DFT results

A surface Zr atom (bonded to 6 O, and to S of the adsorbate; 1.7 Å below the adsorbate-free surface's top heavy atom) beside reacted EtSH (split into C2H5S (on Zr) and H (on O)) on hydroxylated monoclinic ZrO2(-111), with 4.5 bridging OH per nm² (coverage 0.75 per nm²) was studied in HSE06 ΔSCF on r²SCAN+rVV10 geometries (remark: its lab check passed, but had no case like this; its calibration, in a metal, may not carry over; other products may be lower; less sure for a transition metal in a compound), where its core-level Zr 3d5/2 binding energy (from the vacuum level of the adsorbate-free surface, calibrated to one measured line) equals 185.90 eV.